Simulation summary

| compound | space group | theory | lowest zone-center optical phonon frequency (negative if imaginary) [cm⁻¹] |
|---|---|---|---|
| Rb2NbF4 | No. 139 | GGA-PBEsol | 22.77 |